r²SCAN run on Ca7 Co4 N12 Na5 (Pm) finished: modulus of elasticity in shear = 35 GPa, Young's modulus of elasticity = 90 GPa
r²SCAN run on BaSc2HfInCO (P4/nmm) finished: modulus of elasticity in shear = 35 GPa, Young's modulus of elasticity = 86 GPa